First-principles data

Q: What does ωB97M-V//ωB97X-D3(BJ) give for the gas-phase dissociation SnH3(SiMe3)⁺ → SnH3⁺ + SiMe3 (remark: not checked against measurements)?
A: The dissociation energy at 0 K is 2.34 eV.

Q: What does ωB97M-V//ωB97X-D3(BJ) give for the gas-phase dissociation Ta(NtBu)H3⁻ → TaH3⁻ + NtBu (remark: not checked against measurements)?
A: The dissociation energy at 0 K is 6.48 eV.